First-principles data

gallium arsenide (F-43m, no. 216), 90° partial dislocation of Shockley type, Burgers vector 1/6⟨112⟩, line along ⟨110⟩, glide plane (111), core structure: glide set, with the single-period reconstruction, dipole array with cores 20 Å apart by dielectric-dependent r2SCAN hybrid on r2SCAN geometries (remark: the same calculation in r2SCAN missed its lab check; the cell has little or no gap, so it may not be converged; an electronic state is unsure) => core energy relative to the lowest-energy core structure in r2SCAN, average of the As and Ga cores 0.053 eV/Å